According to PET-OMAD-S (machine-learned potential), AgPS in Pnma (-2.4% equibiaxial strain in (001)) has a lowest ω_opt(Γ) (< 0 if imaginary) of 31.84 1/cm.

According to PET-OMAD-S (machine-learned potential), L12 TaRh₃ (uniaxial [110] strain of -1.2%) has a lowest ω_opt(Γ) (< 0 if imaginary) of 132.4 1/cm.

At the r2SCAN meta-GGA level, Si₂CGe in P3m1 shows a D(E) averaged from about 0.4 eV below to about 0.4 eV above E_F of 0.145 states/eV per atom.

At the MACE-MPA-0+D3(BJ) (machine-learned potential) level, Be2LiGaSe4 in I-42m shows a formation energy of -0.83 eV per atom.

At the DFT-LDA level, ordered Ga₀.₂Al₀.₈As in Imm2 (remark: doubtful: it includes the strain energy of another functional's geometry) shows a formation energy of -0.43 eV per atom.

At the GGA-PBEsol level, BaCu₂Si₂N in Fmmm shows a mean atomic volume of 16.2 Å^3/atom.

According to r2SCAN meta-GGA, MoGe in Pm3̄m has a theoretical density of 9.338 g/cm3, an average nearest-neighbour interatomic distance of 2.690 Å, a unit-cell parameter a of 3.107 Å and a mean Ge-site bond distance (CN = 8) of 2.690 Å.

According to HISS, Zr₂GeC in R3m has an elastic stiffness coefficient c13 of 87.88 GPa, an elastic stiffness coefficient c33 of 302.7 GPa, an elastic stiffness coefficient c44 of 100.6 GPa, a Poisson's ratio ν_H in the Hill approximation of 0.228, a polycrystalline longitudinal elastic wave velocity v_l of 6.599 km/s and a shear sound speed (polycrystalline) of 3.917 km/s.